When the (001) surface of orthorhombic HfCoAl$_2$ (Cmcm) (thickness t = 6.6 Å) is calculated with mBEEF, the mean density of states in a window of roughly ±0.2 eV centred on E$_F$ is 0.699 states/eV per atom.